DFT results

DFT (PBE) predicts that ordered Mg<sub>0.25</sub>Zn<sub>0.75</sub>O (No. 215) (remark: doubtful: it includes the strain energy of another functional's geometry) has an energy of mixing from ZnO and MgO in the F-43m structure of -9.002 meV/atom.
DFT (PBEsol) predicts that ordered Mg<sub>0.5</sub>Zn<sub>0.5</sub>O (No. 115) (remark: doubtful: it includes the strain energy of another functional's geometry) has an energy of mixing from ZnO and MgO in the F-43m structure of -12.91 meV/atom.